trigonal Al5GaP6 [P31m], (0001) biaxial strain, ε = +0.8%
functional: PET-MAD-S 1.6 (machine-learned potential)
average volume per atom: 21 A^3/atom

trigonal ordered W0.5Mo0.5N [P3m1]
functional: SevenNet-0 (machine-learned potential)
remark: without LO-TO splitting
ω_max(Γ): 672 cm⁻¹

orthorhombic BaPbTiSnO6 [Imm2]
functional: HSEsol
theoretical E_g: 3.6 eV

tetragonal cadmium gallate [I-4]
functional: GGA-PBEsol
bulk modulus: 80 GPa

monoclinic SnSi5C6 [Cm], (001) biaxial strain, ε = -1.2%
functional: r²SCAN
theoretical minimum vertical band gap: 2.935 eV

orthorhombic ordered Si1.5Ge0.5C [Imm2], (001) biaxial strain, ε = -1%
functional: r²SCAN
N(E) within ~0.2 eV of E_F: 0.120 states/eV per atom
mean biaxial stress (tension positive): -2.908 GPa

tetragonal HfAlC2 [P4/mmm]
functional: PET-OMAD-S (machine-learned potential)
enthalpy of formation: -0.1 eV/atom

TaPtAs2Br2 [Pm]
functional: rev-vdW-DF2
N(E) within ~0.2 eV of E_F: 0.370 states/eV per atom